Calculations on the aqueous cleavage of the Si-F bond of SiH2(SiH3)-F (a cluster model of silicon after a halogen's etch) by acid hydrolysis with H3O⁺ (3 further explicit waters, etchant at 1 mol/L, associative path) with ωB97M-V/C-PCM//B3LYP-D4 (remark: this method missed its lab check; the change with temperature is unreliable; probably too high, as the hydronium must stay beside the bond) yield a log₁₀(k_TST/s⁻¹) per bond (80 °C, [etchant] = 1 M) of 0.0 and a log₁₀(k_TST/s⁻¹) per bond (160 °C, [etchant] = 1 M) of 0.7.